DFT results

baddeleyite-type HfO2, W–La complex (W_Hf–La_Hf), charge +1 by DFT (r2SCAN) => net atomic charge from Bader analysis for one O atom 4.0 Å from the center of the defect -1.34 e, net atomic charge from Bader analysis for one Hf atom 4.5 Å from the center of the defect 2.65 e, net atomic charge from Bader analysis for one Hf atom 4.7 Å from the center of the defect 2.64 e
NH2/NH-terminated β-Si3N4(0001) with 6.0 NH2 nm⁻² and 6.0 NH nm⁻², O atom (bonded to C and Ti; accepting an H bond from N; one of 4 alike) of intact adsorbed Ti(OMe)4, coverage 0.67 per nm² by r²SCAN on r²SCAN+rVV10 geometries => Bader charge on O in the ground state -1.18 e, Bader charge of O with the core hole (hole charge included) -0.71 e, gain in QTAIM electron population of the adsorbate due to the core hole (exaggerates the charge transfer) 0.10, max–min spread in initial-state O 1s chemical shifts among like atoms 0.09 eV